a-Si₃N₄ surface model with 4.3 NH₂ sites and 4.3 NH sites per nm², etch step (*N)2SiF2 + HF(g) + HF(g) → (*N)SiF3 + *NH + HF(g) (HF breaking the Si-N back bond, with a second HF as the proton's relay; once the site has reacted with 1 HF), site: Si, initial bonds: F 1.59 Å, F 1.60 Å, N 1.71 Å, N 1.73 Å, bond broken: 1.71 Å, cell area: 1.16 nm² | r2SCAN+rVV10 (remark: one patch of a glass that a learned potential made; one site of one small amorphous model; the surface is metastable, as it has a lower form) | ZPE correction to E_TS (referenced to the separated reactants): 0.14 eV